DFT results

With r²SCAN+rVV10, we obtain for the reaction Zr-O + H2O → Zr-OH + H-O of one molecule with one Zr-O bond in a-ZrO₂ (single 1.99 Å bond picked for low TS energy, attacked Zr 6-fold coordinated by O, leaving O 2-fold coordinated by Zr, bond angle at that O 119°) (remark: a learned potential made the glass; other bonds change too) a zero-point correction to the energy of the molecule beside the bond before it reacts (relative to the free gas and the empty glass) of 0.10 eV.

Calculations on Lu-substituted Al₀.₈₃Sc₀.₁₇N in the layered hexagonal phase, kept flat, with Lu at 12.5% cation-site occupancy (zero stress, one Al₃₄Sc₈Lu₆N₄₈ special quasirandom structure (SQS)) with DFT (r2SCAN) (remark: not checked against measurements) yield an energy relative to the wurtzite phase of 133.9 meV per formula unit.

With HSE06 on r²SCAN geometries, we obtain for an O atom (bonded to 1 In, 1 Ga and 1 Zn; 3.49 Å from the defect) at an O vacancy holding one H (charge +1; as H on metal; the missing O was bonded to 1 In and 2 Zn; nearest metals Zn at 1.8 Å, In at 2.2 Å, Zn at 2.9 Å, Ga at 3.1 Å and Ga at 3.2 Å) in amorphous InGaZnO₄ with a low mass density of 5.24 g cm⁻³ (remark: such values missed their lab check; a learned potential made the glass) a quadrupole coupling C_Q of ¹⁷O of 4.96 MHz.

With transition-state theory on RPBE//r²SCAN+rVV10, we obtain for the ligand transfer F* + AlCl(CH3)2 → Cl* + AlF(CH3)2, which hands Cl to a top Hf atom (originally bonded to 5 F and 3 O) on fluorinated m-HfO₂(-111) with 18.3 F/nm² (in-plane supercell area: 1.31 nm2) (remark: r2SCAN+rVV10 missed its lab check on barriers; a lower path may exist; the products lie above the transition state; the starting site has a lower form; the surface is metastable, as it has a lower form) a log10 of the rate of crossing the barrier in s⁻¹ (from the gas at 1 Torr, per free site, 150 °C) of -12.9, a log10 of the rate of crossing the barrier in s⁻¹ (from the gas at 1 Torr, per free site, 250 °C) of -10.6 and a log10 of the rate of crossing the barrier in s⁻¹ (from the gas at 1 Torr, per free site, 350 °C) of -9.1.

With hybrid DFT (HSE06), we obtain for W_Si in 4H-silicon carbide (4H polytype, charge -1, spin 3/2, on the hexagonal site of Si, about C3v symmetry, nucleus: W with 4 C at 2.03 to 2.09 Å, part of the defect and with the most spin) (remark: transition-metal guests' couplings missed their lab check; much of the isotropic part may be the PAW potential's error; the PAW potential made test molecules' isotropic parts too large; the orbital term is left out, and may be large; the isotropic part lacks core polarization; in a test radical the isotropic part was over 25% off the all-electron value) a principal ¹⁸³W hyperfine value (smallest in size) of -35.3 MHz, a principal ¹⁸³W hyperfine value (middle in size) of -74.0 MHz and a principal ¹⁸³W hyperfine value (largest in size) of -74.0 MHz.

Calculations on the reaction Si2H6* → 2 SiH3* on Si-terminated NiSi2(111) precovered with 3.3 acac per nm² (1.54 nm² cell, acac: acetylacetonate) with optB88-vdW//rev-vdW-DF2 (remark: the same calculation in rev-vdW-DF2 missed its lab check on clean surfaces' barriers) yield an activation barrier from the adsorbed reactant of 1.39 eV, a reverse activation barrier from the separately adsorbed products of 2.01 eV and an energy of the transition state relative to the gas-phase reactant of 0.94 eV.

Calculations on the F_O–C_O pair in bixbyite indium(III) oxide (minimum-energy configuration at every charge state) with DFT (r2SCAN) (remark: its two charges lie on unlike sites or axes; one charge would lose its carrier to a band; not checked against measurements) yield a transition level above valence band (+1/-1) of 1.75 eV, a pressure coefficient of the transition level's height above the valence band (+1/-1) of 10 meV/GPa and a pressure coefficient of the transition level's depth below the conduction band (+1/-1) of 24 meV/GPa.

Calculations on the reaction HCOOH* → HCOO* + H* on Mo(110) precovered with 7.1 F per nm² (1.12 nm² cell) with harmonic transition-state theory on r²SCAN+rVV10//rev-vdW-DF2 (remark: the same calculation in rev-vdW-DF2 missed its lab check on clean surfaces' barriers; the layer rearranges into a higher form than its reference, and a lower one may exist; further bonds break past the saddle) yield a log10 of the forward rate constant in s⁻¹ (200 °C) of 7.8, a log10 of the forward rate constant in s⁻¹ (300 °C) of 8.8, a log10 of the forward rate constant in s⁻¹ (400 °C) of 9.5 and a log10 of the backward rate constant in s⁻¹ (300 °C, per site at unit coverages) of 0.1.

With PBE0-D3(BJ)//ωB97X-D3(BJ), we obtain for the gas-phase ion-pair formation e⁻ + GeMe3(CF3) → GeMe3⁺ + CF3⁻ + e⁻ (remark: not checked against measurements) a thermochemical threshold energy at 0 K of 8.14 eV.

Calculations on the reaction RuO4 → RuO4 (which only trades O with the surface, and is left with no bond to it) on amorphous SiO₂ surface with 4.1 F atoms per nm² (1.45 nm² surface unit cell, gas-phase pressure of 10 Pa) with transition-state theory on HSE06-D3(BJ)//r²SCAN+rVV10 (remark: r2SCAN+rVV10 missed its lab check on sticking probabilities; a product has no bond to the surface, and might desorb; one patch of a glass that a learned potential made; other bonds change too; the slab has a lower form; with estimated vibrations) yield a log10 of the reverse rate constant in s⁻¹ (250 °C) of -10.8.

Calculations on gaseous CH2NHMe⁻ (singlet, anion of: methylaminomethyl radical) with ωB97X-D3(BJ) (remark: more diffuse functions might bind the anion more; the ion is at best metastable) yield a zero-point energy of 2.089 eV.

Calculations on Ag₂BiO₃ (space group Pnna) (r2SCAN-relaxed structure, a < b < c) with DFT (PBEsol) (remark: its Fermi surface is small, so slight doping could change this greatly) yield a mean Fermi velocity of 3.02 ×10⁵ m/s.

With DFT (PBEsol), we obtain for B on Al's site in zinc-blende AlP (space group F-43m) (neutral) an on-site force constant of B (in any direction) of 11.1 eV/Å².

Calculations on nickel monosilicide (NiSi) (space group Pnma) (MnP-type, b < a < c, uniaxial tension along [110], all other stress components relaxed) with DFT (r2SCAN) yield a volume change (at 1% tensile strain) of 0.5 %, a volume change (at 2.5% tensile strain) of 1.3 %, a volume change (at 5% tensile strain) of 2.5 %, a volume change (at 7.5% tensile strain) of 3.8 %, a volume change (at 10% tensile strain) of 5.0 % and a volume change (at 12.5% tensile strain) of 6.1 %.

Calculations on the surface dissociation step C₂H₆* + * → C₂H₅* + H* on Hf/N-terminated HfN(100) with optB88-vdW//rev-vdW-DF2 (remark: the same calculation in rev-vdW-DF2 missed its lab check; the program warned about an electronic state) yield an activation barrier from the adsorbed reactant of 1.28 eV and an energy of the transition state relative to the gas-phase reactant of 0.92 eV.

Calculations on Hf4NiP (space group P4/mcc) (r2SCAN structure) with r²SCAN + Boltzmann transport with a constant mean free path (remark: this method missed its lab check; the bands' parts of the mean Hall coefficient nearly cancel, so unequal scattering could change even its sign) yield an apparent carrier density from the size of the mean Hall coefficient at 295 K of 3.54 ×10²² cm⁻³ and a Hall mobility at 295 K per nm of mean free path of 0.989 cm²/(V s).

With HSE06 on r²SCAN geometries, we obtain for an O atom (bonded to 3 Ga; 2.29 Å from the defect) at an O vacancy holding two H (charge 0; as two H on metals; the missing O was bonded to 4 Ga; nearest metals Ga at 1.6 Å, Ga at 2.1 Å, Ga at 2.3 Å, Ga at 2.3 Å and Ga at 3.2 Å) in amorphous InGaO_x (In/Ga = 1/2) (remark: such values missed their lab check; a learned potential made the glass) a quadrupole coupling C_Q of ¹⁷O of 5.65 MHz.

Calculations on a Zn atom (bonded to 4 O; 3.31 Å from the defect) at an O vacancy (charge +2; the missing O was bonded to 1 In and 3 Zn; nearest metals Zn at 2.2 Å, In at 2.4 Å, Zn at 2.8 Å, Ga at 3.0 Å and Zn at 3.0 Å) in amorphous mixed oxide of indium, gallium and zinc in the atomic proportions 1:3:6 with HSE06 on r²SCAN geometries (remark: such values missed their lab check; a learned potential made the glass) yield a quadrupole coupling C_Q of ⁶⁷Zn of -23.6 MHz.

With transition-state theory on optB88-vdW//r²SCAN+rVV10, we obtain for the reaction [C2H3O2]* + Ru(EtCp)2 → EtCp* + [C2H3O2]Ru(EtCp)* (Ru(EtCp)2 = bis(ethylcyclopentadienyl)ruthenium) at a full inhibitor layer of acetic acid (bound by AcOH + OH* → C2H3O2* + H2O; 5.6 per nm²) on Cu2O(100) with 5.6 bridging OH per nm² (a model of copper's native oxide) (1.43 nm² cell, gas at 10 Pa) (remark: not checked against measurements; a higher saddle may lie on the way; a surface atom is drawn up, over an unknown barrier; no saddle was found; the product can fall back, so it assumes a further step that takes 1 s; the products lie above the transition state; with estimated vibrations) a log10 of the net rate per site in s⁻¹, ignoring competing reactions (150 °C) of -53.8, a log10 of the net rate per site in s⁻¹, ignoring competing reactions (250 °C) of -46.1 and a log10 of the net rate per site in s⁻¹, ignoring competing reactions (350 °C) of -40.9.

With ωB97M-V//ωB97X-D3(BJ), we obtain for gaseous HfBr4 (name: hafnium tetrabromide) (remark: not checked against measurements) a vertical ionization energy of 10.88 eV, an adiabatic ionization energy of 10.46 eV, a vertical electron affinity of 0.95 eV, an adiabatic electron affinity of 1.38 eV and an anion vertical detachment energy of 2.27 eV.

Calculations on Mnᵢ in HZO (HfZrO₄) (space group Pc) (ordered alloy, at the energy minimum of the migration path) with DFT (r2SCAN) (remark: a rival form or path lies close; not checked against measurements) yield a relaxation volume (charge 0) of 10.0 Å³.

With r²SCAN-D4/SMD//B3LYP-D4, we obtain for the aqueous-phase silicon–germanium bond oxidation of Si(OSiH₃)(GeH₃)₂-GeH₃ (a model cluster for SiGe covered by its native oxide) with peracetic acid as the oxidizer (extra explicit H2O: 3, etchant: 1 mol/L, mechanism: one-step oxidation) (remark: this method missed its lab check) a Gibbs energy of the reactant complex relative to the separated reactants (25 °C) of 25.6 kJ/mol, a Gibbs energy of the transition state relative to the separated reactants (Si-O forms, Ge-O forms, Si-Ge breaks, O-O breaks and H transfer, 25 °C) of 59.5 kJ/mol and a Gibbs energy of the product complex relative to the separated reactants (25 °C) of -412.6 kJ/mol.

Calculations on an ordered monolayer of the thiol C4H10S (R-SH → RS* + ½ H2, R = butyl) on unmodified ruthenium (0001) (4.54 × 10¹⁴ molecules/cm², 2 per cell) with optB88-vdW on rev-vdW-DF2 geometries (remark: this kind of calculation missed its lab check; such changes were mostly too negative; noisy by about 0.05 eV) yield a change in work function on coating of -2.29 eV.

With DFT (PBEsol), we obtain for Nb segregant at the coincidence interface between Mo(110) and β-Si₃N₄(0001) (A = 1.05 nm² per solute, coincidence lattice of 15:2 surface meshes, azimuthal rotation 19.5°, Si₃N₄ strained by 3.6% and 1.5%) (remark: the same calculation in r2SCAN missed its lab check; an idealized interface, with no sites tried inside the Si3N4; includes a transfer of charge that parted faces wouldn't have) a Rice-Wang change in the work of separation per solute atom (negative if embrittling) (solute on the Si3N4 fracture surface) of 0.67 eV.

With RPBE//r²SCAN+rVV10, we obtain for the reaction GeH3C4H9(g) → GeH2C4H9* + H* (dissociative adsorption) at the two atoms of one dimer (bare Si and bare Si) on otherwise Cl-covered Si(001)-2×1 (2.36 nm² cell) (remark: r2SCAN+rVV10 missed its lab check on barriers) an activation barrier (from the adsorbed state) of 0.08 eV, a transition-state energy (relative to the separated reactants) of 0.23 eV, a reverse barrier of 1.51 eV and an overall barrier (largest rise from any state to a later one) of 0.23 eV.

With rev-vdW-DF2//r²SCAN+rVV10, we obtain for the reaction HfCl4 → HfCl3* + Cl* on bare TiN(100) (1.16 nm² cell) (remark: not checked against measurements) a reaction energy (from the separated reactants to the adsorbed products) of -1.76 eV.

With PBE0-D4//rev-vdW-DF2, we obtain for solid C4H11ClSi (SMILES C[Si](C)(C)CCl) (molecular crystal, space group Pna21, 4 formula units per primitive cell) (remark: the same calculation in rev-vdW-DF2 missed its lab check on differences between like compounds; melting and decomposition are ignored) a log10 of the vapor pressure in Pa (-75 °C) of 1.1, a log10 of the vapor pressure in Pa (-25 °C) of 3.9, a log10 of the vapor pressure in Pa (25 °C) of 5.6 and a sublimation temperature at a vapor pressure of 1 Torr of 214 K.

With ωB97X-D3(BJ), we obtain for gaseous Ni(CO)2(NMe3)⁺ (doublet, cation of: dicarbonyl(trimethylamine)nickel) a zero-point energy of 3.788 eV.

Calculations on the reaction Ir(EtCp)(chd)(g) + 69/2 N2O(g) → Ir(s) + 13 CO2(g) + 69/2 N2(g) + 17/2 H2O(g) (chd: 1,3-cyclohexadiene) with CCSD(T) with measured sublimation enthalpies yield a reaction enthalpy at 298 K of -106.90 eV.

Calculations on a Ru atom (in C14H17Ru; bonded to 8 C, and to 2 Al and Ru of the surface) of reacted Ru(EtCp)2 (split into C14H17Ru (on Al and Ru) and H (on Ru)) on bare RuAl(110) (coverage 1.00 per nm²) with PBEsol ΔSCF on r²SCAN+rVV10 geometries (remark: not checked against measurements; other products may be lower; less sure for a transition metal in a compound) yield a core-level Ru 3d5/2 binding-energy shift (relative to Ru bonded to 10 C in gaseous Ru(EtCp)2, after adding the adsorbate-free surface's work function) of -0.67 eV.

Calculations on P_W in tungsten (W) with RPBE (remark: the same calculation in PBEsol missed its lab check) yield a relaxation volume of -3.6 Å³, a slope of the formation energy with tensile biaxial strain in the (110) plane of 78 meV/% and a slope of the formation energy with tensile strain under uniaxial stress along [100] of 30 meV/%.

Calculations on the V_Co–In_Co pair in CaF2-type cobalt disilicide (at the lowest point of the migration energy curve) with DFT (r2SCAN) (remark: not checked against measurements) yield a lowest principal value of the elastic dipole (positive if it expands the crystal) of 12.5 eV, a middle principal value of the elastic dipole (positive if it expands the crystal) of 16.8 eV and a highest principal value of the elastic dipole (positive if it expands the crystal) of 17.0 eV.